Computed values

Formula & Case & Method & Remark & s-like net spin within the atom's PAW radius [electrons] & α minus β p-electron population in the atom's PAW sphere [electrons] \\
\hline
a-InGaZnO₄ at a low density of 5.24 g/cm³ & O atom (neighbours Zn at 1.87 Å (which has 4 O), Zn at 1.97 Å (4 O), In at 2.06 Å (5 O); 2.54 Å from the defect) at interstitial H (charge 0; as H on metal; nearest metals Zn at 1.7 Å, In at 2.2 Å, Zn at 2.5 Å, Ga at 2.8 Å and In at 3.1 Å) & LAK on r2SCAN geometries & a learned potential made the glass; the structure isn't a minimum in HSE06; this form is never the stable one in HSE06 & 0.004 & 0.096 \\